Simulation summary

r²SCAN on HSE06 geometries gives the sulfur–scandium complex (SN–ScAl) in wurtzite AlN [#186] (charge 0, spin 1/2, about Cs symmetry, nucleus: Al with 4 N at 1.84 to 1.91 Å, 3.1 Å from the atom with the most spin, mean of 2 alike) (remark: the sign means little, as η is near 1) a quadrupole coupling eQVzz/h of ²⁷Al of -3.67 MHz.
PBEsol on HSE06 geometries predicts that Y on Al's site next to Zn on Al's site in α-Al2O3 [R-3c] (charge +2, spin 3/2, about C1 symmetry, nucleus: Al with 6 O at 1.83 to 2.00 Å, 1.91 Å from the atom with the most spin) (remark: the ground state is unsure) has a quadrupole coupling eQVzz/h of ²⁷Al of -2.67 MHz and a net spin on the atom (in its Voronoi cell) of -0.004 electrons.